Simulation summary

formula  space group  functional  surface energy [J/m²]
Ca11Cu4In9(120) surface  Cmmm  r2SCAN+rVV10  1.0